First-principles data

amorphous Al2O3 between TaN(001) electrodes, Ta atom (bonded to 6 N at 2.24 to 2.30 Å and 1 Ta at 2.79 Å; 2.2 Å into the electrode from the electrode's outer plane) in a stack / r²SCAN ΔSCF (remark: atoms' shifts narrowly missed their lab check; one small model of the interface; the stack has a lower, rebuilt form) / Ta 4f XPS binding energy difference (solid vs. Fermi level minus gas-phase TaF5 vs. vacuum level) -12.11 eV / E_B(Ta 4f) − mean E_B(Ta 4f, electrode interior) -0.34 eV